| Formula | System | Method | Remark | Smallest pseudocubic lattice constant [angstrom] | Intermediate pseudocubic lattice parameter [angstrom] | max(a$_{pc}$, b$_{pc}$, c$_{pc}$) [angstrom] |
|---|---|---|---|---|---|---|
| tetragonal (P42/nmc) ZrO2 with Ge on 6.25% of the cation sites and Ti on 6.25% of the cation sites | stress-free, one quasi-random Zr28Ge2Ti2O64 cell | LDA | not checked against measurements | 5.000 | 5.022 | 5.104 |